DFT results

1. Cu (Fm-3m), atomic fluorine adsorbed on the (111) surface, fluorine coverage of one atom per 7.6 Å of step, on unreconstructed vicinal (332) with terraces of width 11.7 Å and close-packed B steps exposing triangular microfacets: r2SCAN+rVV10 on rescaled PBEsol geometries (remark: not checked against measurements) step-edge binding energy Eb (most favourable terrace site to most favourable step site, positive for attraction to the step) 0.28 eV, step energy change Δβ per unit length (F moved from terrace to step) -37 meV/Å, log10 of the step-to-terrace site occupancy ratio (most stable site of each, dilute Boltzmann estimate at 25 °C) 4.7, log10 of the step-to-terrace site occupancy ratio (most stable site of each, dilute Boltzmann estimate at 200 °C) 3.0, log10 of the step-to-terrace site occupancy ratio (most stable site of each, dilute Boltzmann estimate at 400 °C) 2.1
2. Ru (P63/mmc), adsorbed atomic C on the (0001) surface, unreconstructed, with the A step (close-packed, with a square microfacet), on the vicinal (01-19) surface with terraces 10.5 Å wide on average, between A and B steps in turn, one C per 8.1 Å of step: r2SCAN+rVV10 on rescaled PBEsol geometries (remark: not checked against measurements) step-edge binding energy Eb (most favourable terrace site to most favourable step site, positive for attraction to the step) 0.07 eV, step energy change Δβ per unit length (C moved from terrace to step) -9 meV/Å, log10 of the step-to-terrace site occupancy ratio (most stable site of each, dilute Boltzmann estimate at 25 °C) 1.2, log10 of the step-to-terrace site occupancy ratio (most stable site of each, dilute Boltzmann estimate at 200 °C) 0.8, log10 of the step-to-terrace site occupancy ratio (most stable site of each, dilute Boltzmann estimate at 400 °C) 0.5